First-principles data

With HSE06 on r²SCAN geometries, we obtain for an In atom (neighbours O at 2.21, 2.27, 2.27, 2.29, 2.30, 2.33 and 2.34 Å; nearest metal Zn at 2.93 Å; 4.65 Å from the defect) at an O vacancy (charge +1; the missing O was bonded to 1 In and 3 Zn; nearest metals In at 1.7 Å, Zn at 2.2 Å, Zn at 2.4 Å, Zn at 2.9 Å and Zn at 3.3 Å) in indium zinc oxide (amorphous, 1 In per 1 Zn) (remark: not checked against measurements; a learned potential made the glass; it may ionize in a larger cell; this method's Ga and In couplings were 30 to 70% too small in two measured radicals; the isotropic part lacks core polarization; this form is never the stable one in HSE06) an isotropic hyperfine constant A_iso of ¹¹⁵In of 64.6 MHz, an A_min(¹¹⁵In) (hyperfine principal value of smallest magnitude) of 63.7 MHz, a ¹¹⁵In hyperfine coupling tensor principal component (intermediate in magnitude) of 64.0 MHz and a principal hyperfine parameter Aii of ¹¹⁵In (largest in magnitude) of 66.2 MHz.